Simulation summary

* W(110) (clean surface), reaction SiMe(NMe2)3 → C7H20N3Si* + H* (by C-H scission; SiMe(NMe2)3 = tris(dimethylamino)(methyl)silane), supercell area of 1.13 nm²: r2SCAN+rVV10 Bader charge of the reacting W atom at the transition state 0.18 e, Bader charge of the reacting C atom at the transition state -1.01 e, Bader charge of the reacting H atom at the transition state -0.08 e